According to HSE06+D3(BJ), Ir on the Si site in InSiTe₃ (space group P3̄1m) (1 in 6) has a calculated electronic gap between occupied and empty levels of 0.000 eV.
At the r²SCAN0 level, a neutral P vacancy (site 1 of 2) in Cs3KAu2P2 (space group Pm) (32-atom cell) (remark: doubtful) shows a total magnetic moment per cell of 1 μ_B.
At the GGA-PBEsol level, a neutral Au monovacancy in Sc₄AuSe₃ (space group P2/c) (32-atom cell, from the pure elements) shows an E_f of 1.74 eV.
At the HISS level, GdYSc₂O₆ (space group Pmn2₁) shows a calculated electronic band gap of 7.20 eV.
At the rSCAN level, the (100) facet of MgHgS₂ (space group Pna2₁) (14.2 Å film) shows an electron affinity (EA) of 4.35 eV.
According to GGA-PBEsol, the (100) facet of AuAg₂Sn (space group I4̄m2) (4.3 Å film) has a surface energy per unit area of 0.85 J/m².
At the GGA-PBEsol level, N on the C site (next to 6 Nb) in TaNb₂MoC₂ (space group P3m1) (1 in 8) shows a substitutional energy of -1.24 eV.
According to HISS, CsI₂F (space group P4/mmm) has a conduction-band effective mass of 0.37 m_e.
According to GGA-PBEsol, the (001) facet of Pb₂STe (space group C2/m) (14.3 Å film) has a surface energy per unit area of 0.36 J/m².
At the rev-vdW-DF2 level, V substituting for W (site 2 of 2) in TaW3Mo4 (space group Pmmm) (1 in 12) shows a N(E) within ~0.4 eV of EF of 0.484 states/eV per atom.
According to r²SCAN+D3(BJ), Zr substituting for Ca in Ca2RhIn3 (space group R-3m) (1 in 8) has a N(E) within ~0.4 eV of EF of 0.509 states/eV per atom.
At the r²SCAN+rVV10 level, vanadium on the Cu site in chalcopyrite copper aluminum disulfide (1 in 10) shows a total magnetic moment per cell of 4 μ_B and a highest spin magnetic moment among all atomic sites of 2.755 μ_B.